{"compound": "Cr2RuIr5", "space_group": "I4/mmm", "method": "PET-OMat-S (machine-learned potential)", "formation energy [eV/atom]": -0.17}
{"compound": "monoclinic K4InI4Br", "space_group": "Cm", "method": "DFT (PBEsol)", "formation energy [eV/atom]": -1.45}
{"compound": "rhombohedral SrPbSSe", "space_group": "R3m", "method": "DFT (PBEsol)", "formation energy [eV/atom]": -1.32}
{"compound": "α-trigermanium tetranitride", "method": "PET-OMAD-S (machine-learned potential)", "formation energy [eV/atom]": -0.20, "measured": "Ge3N4 (phase not stated): formation enthalpy -68.2 kJ/mol (298 K)"}
{"compound": "monoclinic YLuSi2O7", "space_group": "C2", "method": "DFT (PBEsol)", "formation energy [eV/atom]": -3.29}
{"compound": "orthorhombic Ta5TiN6", "space_group": "Imm2", "method": "hybrid DFT (HSE06)", "remark": "doubtful: it includes the strain energy of another functional's geometry", "formation energy [eV/atom]": -1.37}
{"compound": "triclinic RbB3S5", "space_group": "P1", "method": "DFT (r2SCAN)", "formation energy [eV/atom]": -0.77}
{"compound": "orthorhombic Ge2Sn5C", "space_group": "Amm2", "method": "DFT (PBEsol)", "formation energy [eV/atom]": 0.40}
{"compound": "orthorhombic W5Pt", "space_group": "Cmmm", "method": "DFT (r2SCAN)", "formation energy [eV/atom]": 0.12}
{"compound": "orthorhombic V5Ge", "space_group": "Cmmm", "method": "AM05", "formation energy [eV/atom]": -0.21}
{"compound": "tetragonal AgIn2", "space_group": "P4/nmm", "method": "mBEEF", "remark": "doubtful: it includes the strain energy of another functional's geometry", "formation energy [eV/atom]": -0.01}
{"compound": "orthorhombic Ag2TiSeTe2", "space_group": "Cmc2_1", "method": "PET-OMat-S (machine-learned potential)", "formation energy [eV/atom]": -0.39}
{"compound": "orthorhombic NbMoN2", "space_group": "Pnnm", "method": "DFT (PBEsol)", "formation energy [eV/atom]": -0.91}
{"compound": "tetragonal Mg4RhCd", "space_group": "P4/mmm", "method": "DFT (PBEsol)", "formation energy [eV/atom]": -0.21}
{"compound": "tetragonal MgHg3Te4", "space_group": "P-4m2", "method": "DFT (PBEsol)", "formation energy [eV/atom]": -0.31}
{"compound": "GaAlBi2", "space_group": "I-42d", "method": "PET-OMat-S (machine-learned potential)", "formation energy [eV/atom]": 0.08}
{"compound": "trigonal CaCu2As2", "space_group": "P-3m1", "method": "rev-vdW-DF2", "remark": "doubtful: it includes the strain energy of another functional's geometry", "formation energy [eV/atom]": -0.42}
{"compound": "monoclinic SnSi3", "space_group": "Cm", "method": "rev-vdW-DF2", "remark": "doubtful: it includes the strain energy of another functional's geometry", "formation energy [eV/atom]": 0.13}
{"compound": "monoclinic Ca2SnPb3Te6", "space_group": "C2", "method": "DFT (PBEsol)", "remark": "doubtful: it relaxed to a cell whose proportions differ from the given one's by over 8%", "formation energy [eV/atom]": -0.77}
{"compound": "cubic Ba3MgO", "space_group": "Pm-3m", "method": "DFT (PBEsol)", "formation energy [eV/atom]": -1.06}
{"compound": "tetragonal MgScAu2", "space_group": "P4/mmm", "method": "DFT (PBEsol)", "formation energy [eV/atom]": -0.73}
{"compound": "Cr2Ni", "space_group": "Fd-3m", "method": "optPBE-vdW", "formation energy [eV/atom]": 0.25}
{"compound": "Rb2LiSb", "space_group": "F-43m", "method": "DFT (r2SCAN)", "formation energy [eV/atom]": -0.46}
{"compound": "tetragonal Zr4Au", "space_group": "I4/mmm", "method": "SG4", "formation energy [eV/atom]": -0.25}
{"compound": "tetragonal AgGa2AsTe2", "space_group": "I-4m2", "method": "DFT (PBEsol)", "formation energy [eV/atom]": -0.22}
{"compound": "Nb3Se2", "space_group": "R-3m", "method": "DFT (PBEsol)", "formation energy [eV/atom]": -0.25}
{"compound": "CaZn4Se4Te", "space_group": "Imm2", "method": "WC", "formation energy [eV/atom]": -0.75}
{"compound": "monoclinic BaCa3MgTe5", "space_group": "Cm", "method": "DFT (PBEsol)", "formation energy [eV/atom]": -1.48}
{"compound": "tetragonal BaAuGaGe2", "space_group": "I-4m2", "method": "hybrid DFT (HSE06)", "remark": "doubtful: it includes the strain energy of another functional's geometry", "formation energy [eV/atom]": -0.46}
{"compound": "tetragonal Mg3HgO4", "space_group": "P4/mmm", "method": "DFT (PBEsol)", "formation energy [eV/atom]": -2.03}
{"compound": "trigonal Sn3SeS5", "space_group": "P3m1", "method": "DFT (r2SCAN)", "remark": "doubtful: it includes the strain energy of another functional's geometry", "formation energy [eV/atom]": -0.49}
{"compound": "rhombohedral Y2SbSe", "space_group": "R-3m", "method": "DFT (PBEsol)", "formation energy [eV/atom]": -1.54}